When the gas-phase reaction CoCp(vtms)(CO) → CoCp(vtms) + CO (vtms: vinyltrimethylsilane) is calculated with a collision-limit estimate on r2SCAN-D4//PBE0-D3(BJ) (remark: not checked against measurements; the functionals disagree widely), the log10 of an upper bound on the high-pressure rate constant in s⁻¹ (200 °C) is 0.9, the log10 of an upper bound on the high-pressure rate constant in s⁻¹ (300 °C) is 4.1 and the log10 of an upper bound on the high-pressure rate constant in s⁻¹ (400 °C) is 6.3.
When the gas-phase reaction Zn(iPr)Cl → ZnCl + iPr is calculated with a collision-limit estimate on r2SCAN-D4//PBE0-D3(BJ) (remark: not checked against measurements), the log10 of an upper bound on the high-pressure rate constant in s⁻¹ (200 °C) is -8.2, the log10 of an upper bound on the high-pressure rate constant in s⁻¹ (300 °C) is -3.5 and the log10 of an upper bound on the high-pressure rate constant in s⁻¹ (400 °C) is -0.2.
When the gas-phase reaction Ti(OSiMe3)4 → Ti(OSiMe3)3 + OSiMe3 is calculated with a collision-limit estimate on r2SCAN-D4//PBE0-D3(BJ) (remark: not checked against measurements), the log10 of an upper bound on the high-pressure rate constant in s⁻¹ (200 °C) is -31.7, the log10 of an upper bound on the high-pressure rate constant in s⁻¹ (300 °C) is -22.2 and the log10 of an upper bound on the high-pressure rate constant in s⁻¹ (400 °C) is -15.5.
We ran a collision-limit estimate on CCSD(T)//PBE0-D3(BJ) on the gas-phase reaction RuF3 → RuF2 + F (remark: not checked against measurements; spin-orbit coupling is treated only roughly) and found that its log10 of an upper bound on the high-pressure rate constant in s⁻¹ (200 °C) is -17.5, its log10 of an upper bound on the high-pressure rate constant in s⁻¹ (300 °C) is -11.7 and its log10 of an upper bound on the high-pressure rate constant in s⁻¹ (400 °C) is -7.7.
When the gas-phase reaction Ti(NEt2)(OMe)3 → Ti(NEt2)(OMe)2 + OMe is calculated with a collision-limit estimate on PBE0-D3(BJ) (remark: not checked against measurements), the log10 of an upper bound on the high-pressure rate constant in s⁻¹ (200 °C) is -22.9, the log10 of an upper bound on the high-pressure rate constant in s⁻¹ (300 °C) is -15.5 and the log10 of an upper bound on the high-pressure rate constant in s⁻¹ (400 °C) is -10.3.
When the gas-phase reaction CrBr → Cr + Br is calculated with a collision-limit estimate on r2SCAN-D4//PBE0-D3(BJ) (remark: not checked against measurements), the log10 of an upper bound on the high-pressure rate constant in s⁻¹ (200 °C) is -20.8, the log10 of an upper bound on the high-pressure rate constant in s⁻¹ (300 °C) is -14.7 and the log10 of an upper bound on the high-pressure rate constant in s⁻¹ (400 °C) is -10.4.
When the gas-phase reaction Ti(OMe)3(OtBu) → Ti(OMe)3 + OtBu is calculated with a collision-limit estimate on ωB97M-V//PBE0-D3(BJ) (remark: not checked against measurements; unsure, as CCSD(T) disagrees), the log10 of an upper bound on the high-pressure rate constant in s⁻¹ (200 °C) is -21.4, the log10 of an upper bound on the high-pressure rate constant in s⁻¹ (300 °C) is -13.9 and the log10 of an upper bound on the high-pressure rate constant in s⁻¹ (400 °C) is -8.6.
When the gas-phase reaction AsMe2(OEt) → AsMe2 + OEt is calculated with a collision-limit estimate on ωB97M-V//PBE0-D3(BJ) (remark: not checked against measurements), the log10 of an upper bound on the high-pressure rate constant in s⁻¹ (200 °C) is -12.7, the log10 of an upper bound on the high-pressure rate constant in s⁻¹ (300 °C) is -7.1 and the log10 of an upper bound on the high-pressure rate constant in s⁻¹ (400 °C) is -3.1.
When the gas-phase reaction SeH(SMe) → SeH + SMe is calculated with a collision-limit estimate on PBE0-D3(BJ) (remark: not checked against measurements), the log10 of an upper bound on the high-pressure rate constant in s⁻¹ (200 °C) is -8.8, the log10 of an upper bound on the high-pressure rate constant in s⁻¹ (300 °C) is -4.3 and the log10 of an upper bound on the high-pressure rate constant in s⁻¹ (400 °C) is -1.2.
We ran a collision-limit estimate on r2SCAN-D4//PBE0-D3(BJ) on the gas-phase reaction SiCl2(OH)2 → SiCl(OH)2 + Cl (remark: not checked against measurements) and found that its log10 of an upper bound on the high-pressure rate constant in s⁻¹ (200 °C) is -34.1, its log10 of an upper bound on the high-pressure rate constant in s⁻¹ (300 °C) is -25.1 and its log10 of an upper bound on the high-pressure rate constant in s⁻¹ (400 °C) is -18.8.
We ran a collision-limit estimate on ωB97M-V//PBE0-D3(BJ) on the gas-phase reaction SnCl2(PMe3) → SnCl2 + PMe3 (remark: not checked against measurements) and found that its log10 of an upper bound on the high-pressure rate constant in s⁻¹ (200 °C) is 6.6, its log10 of an upper bound on the high-pressure rate constant in s⁻¹ (300 °C) is 8.6 and its log10 of an upper bound on the high-pressure rate constant in s⁻¹ (400 °C) is 10.0.
When the gas-phase reaction [Al(vinyl)3]2 → 2 Al(vinyl)3 is calculated with a collision-limit estimate on PBE0-D3(BJ) (remark: not checked against measurements), the log10 of an upper bound on the high-pressure rate constant in s⁻¹ (200 °C) is 6.2, the log10 of an upper bound on the high-pressure rate constant in s⁻¹ (300 °C) is 8.2 and the log10 of an upper bound on the high-pressure rate constant in s⁻¹ (400 °C) is 9.7.
We ran a collision-limit estimate on ωB97M(2)//PBE0-D3(BJ) on the gas-phase reaction HfH(OMe)3 → HfH(OMe)2 + OMe (remark: not checked against measurements) and found that its log10 of an upper bound on the high-pressure rate constant in s⁻¹ (200 °C) is -38.3, its log10 of an upper bound on the high-pressure rate constant in s⁻¹ (300 °C) is -28.2 and its log10 of an upper bound on the high-pressure rate constant in s⁻¹ (400 °C) is -21.1.
We ran a collision-limit estimate on PBE0-D3(BJ) on the gas-phase reaction YCp2Br → YCp2 + Br (remark: not checked against measurements) and found that its log10 of an upper bound on the high-pressure rate constant in s⁻¹ (200 °C) is -34.1, its log10 of an upper bound on the high-pressure rate constant in s⁻¹ (300 °C) is -25.0 and its log10 of an upper bound on the high-pressure rate constant in s⁻¹ (400 °C) is -18.6.
When the gas-phase reaction [Cd(OEt)2]2 → 2 Cd(OEt)2 is calculated with a collision-limit estimate on CCSD(T)//PBE0-D3(BJ) (remark: not checked against measurements), the log10 of an upper bound on the high-pressure rate constant in s⁻¹ (200 °C) is 0.8, the log10 of an upper bound on the high-pressure rate constant in s⁻¹ (300 °C) is 4.0 and the log10 of an upper bound on the high-pressure rate constant in s⁻¹ (400 °C) is 6.2.
We ran a collision-limit estimate on PBE0-D3(BJ) on the gas-phase reaction ZrCl3(NEtMe) → ZrCl2(NEtMe) + Cl (remark: not checked against measurements) and found that its log10 of an upper bound on the high-pressure rate constant in s⁻¹ (200 °C) is -36.7, its log10 of an upper bound on the high-pressure rate constant in s⁻¹ (300 °C) is -27.4 and its log10 of an upper bound on the high-pressure rate constant in s⁻¹ (400 °C) is -20.8.
We ran a collision-limit estimate on ωB97M(2)//PBE0-D3(BJ) on the gas-phase reaction MgCp(nPr) → MgCp + nPr (remark: not checked against measurements) and found that its log10 of an upper bound on the high-pressure rate constant in s⁻¹ (200 °C) is -8.4, its log10 of an upper bound on the high-pressure rate constant in s⁻¹ (300 °C) is -3.7 and its log10 of an upper bound on the high-pressure rate constant in s⁻¹ (400 °C) is -0.4.
When the gas-phase reaction MnBr → Mn + Br is calculated with a collision-limit estimate on r2SCAN-D4//PBE0-D3(BJ) (remark: not checked against measurements), the log10 of an upper bound on the high-pressure rate constant in s⁻¹ (200 °C) is -23.6, the log10 of an upper bound on the high-pressure rate constant in s⁻¹ (300 °C) is -17.0 and the log10 of an upper bound on the high-pressure rate constant in s⁻¹ (400 °C) is -12.4.
When the gas-phase reaction LaCl2(NMe2) → LaCl2 + NMe2 is calculated with a collision-limit estimate on r2SCAN-D4//PBE0-D3(BJ) (remark: not checked against measurements), the log10 of an upper bound on the high-pressure rate constant in s⁻¹ (200 °C) is -19.3, the log10 of an upper bound on the high-pressure rate constant in s⁻¹ (300 °C) is -12.6 and the log10 of an upper bound on the high-pressure rate constant in s⁻¹ (400 °C) is -7.9.
We ran a collision-limit estimate on ωB97M(2)//PBE0-D3(BJ) on the gas-phase reaction Zr(NMe2)3(O2CH) → Zr(NMe2)3 + O2CH (remark: not checked against measurements; the functionals disagree widely) and found that its log10 of an upper bound on the high-pressure rate constant in s⁻¹ (200 °C) is -42.2, its log10 of an upper bound on the high-pressure rate constant in s⁻¹ (300 °C) is -31.5 and its log10 of an upper bound on the high-pressure rate constant in s⁻¹ (400 °C) is -24.0.
We ran a collision-limit estimate on ωB97M-V//PBE0-D3(BJ) on the gas-phase reaction [In(OiPr)]2 → 2 In(OiPr) (remark: not checked against measurements) and found that its log10 of an upper bound on the high-pressure rate constant in s⁻¹ (200 °C) is 2.6, its log10 of an upper bound on the high-pressure rate constant in s⁻¹ (300 °C) is 5.6 and its log10 of an upper bound on the high-pressure rate constant in s⁻¹ (400 °C) is 7.7.
We ran a collision-limit estimate on PBE0-D3(BJ) on the gas-phase reaction SEt2 → SEt + Et (remark: not checked against measurements) and found that its log10 of an upper bound on the high-pressure rate constant in s⁻¹ (200 °C) is -12.1, its log10 of an upper bound on the high-pressure rate constant in s⁻¹ (300 °C) is -6.5 and its log10 of an upper bound on the high-pressure rate constant in s⁻¹ (400 °C) is -2.5.
We ran a collision-limit estimate on ωB97M(2)//PBE0-D3(BJ) on the gas-phase reaction [AlMe2(OiPr)]2 → 2 AlMe2(OiPr) (remark: not checked against measurements) and found that its log10 of an upper bound on the high-pressure rate constant in s⁻¹ (200 °C) is -6.3, its log10 of an upper bound on the high-pressure rate constant in s⁻¹ (300 °C) is -1.6 and its log10 of an upper bound on the high-pressure rate constant in s⁻¹ (400 °C) is 1.6.
When the gas-phase reaction HfCl2(NMe2)2 → HfCl(NMe2)2 + Cl is calculated with a collision-limit estimate on r2SCAN-D4//PBE0-D3(BJ) (remark: not checked against measurements), the log10 of an upper bound on the high-pressure rate constant in s⁻¹ (200 °C) is -41.3, the log10 of an upper bound on the high-pressure rate constant in s⁻¹ (300 °C) is -31.2 and the log10 of an upper bound on the high-pressure rate constant in s⁻¹ (400 °C) is -24.1.